{"compound": "amorphous SiO2 with 4.1 OH/nm²", "system": "reaction O-[C3H9Si]* + Cu(dmap)2 → O-Cu(dmap)* + [C3H9Si]dmap (Cu(dmap)2 = bis(1-dimethylamino-2-propoxo)copper) at a full inhibitor layer of (dimethylamino)trimethylsilane (bound by SiMe3(NMe2) + H* → SiC3H9* + C2H7N; 2.8 per nm²), 1.45 nm² of surface per supercell", "method": "r2SCAN+rVV10", "remark": "an unconfirmed saddle; one patch of a glass that a learned potential made; the slab has a lower form", "Bader net atomic charge of the reacting Si at the saddle point [e]": 3.03, "Bader net atomic charge of the reacting Cu at the saddle point [e]": 1.09}
{"compound": "hydroxylated monoclinic HfO2(-111), with 2.3 terminal OH and 2.3 bridging OH per nm²", "system": "reaction O-H* + RuO4 → O-RuO3(OH)*, 1.31 nm² cell", "method": "HSE06-D3(BJ)//r2SCAN+rVV10", "remark": "r2SCAN+rVV10 missed its lab check on barriers; a lower path may exist; the adsorbed and transition states count from slightly different forms of the surface; the reference surface relaxed to a lower form; the surface rearranged as it relaxed", "reaction barrier from the adsorbed state [eV]": 1.21}
{"compound": "clean (110) facet of W", "system": "reaction [C4H9S]* + MoCl5 → Cl* + [C4H9S]MoCl4 at a full inhibitor layer of butanethiol (bound by BuSH → C4H9S* + ½ H2; 6.1 per nm²), less one molecule per cell,, supercell area 1.48 nm², p_gas = 10 Pa", "method": "transition-state theory on r2SCAN+rVV10", "remark": "not checked against measurements; from a constrained structure, not a true saddle; the adsorbed precursor is ionized, so this holds only at about one per cell; the reference layer relaxed to a lower form; the top may be a constrained point on the way into the layer; with estimated vibrations", "log10 of the net rate per site in s⁻¹ at 250 °C, ignoring competing reactions": -2.5, "log10 of the net rate per site in s⁻¹ at 400 °C, ignoring competing reactions": 2.3, "log10 of the net rate per site in s⁻¹ at 550 °C, ignoring competing reactions": 4.0}
{"compound": "bare TiN(100) surface", "system": "reaction Ru(tmm)(CO)3 → Ru(tmm)(CO)2* + CO* (Ru(tmm)(CO)3 = tricarbonyl(trimethylenemethane)ruthenium) at a full inhibitor layer of butanoic acid (bound by nPrCOOH → C4H7O2* + ½ H2; 5.6 per nm²), less one molecule per cell,, supercell area 1.78 nm², p_gas = 10 Pa", "method": "transition-state theory on rev-vdW-DF2//r2SCAN+rVV10", "remark": "not checked against measurements; a higher saddle may lie on the way; from a constrained structure, not a true saddle; its electronic state is in doubt; with estimated vibrations", "Arrhenius activation energy for reaction from the adsorbed state (250 °C) [eV]": 2.76, "log10 of the first-order rate constant for reaction of the adsorbed species, in s⁻¹, at 250 °C": -15.3, "log10 of the back-reaction rate constant in s⁻¹ at 250 °C": -6.1}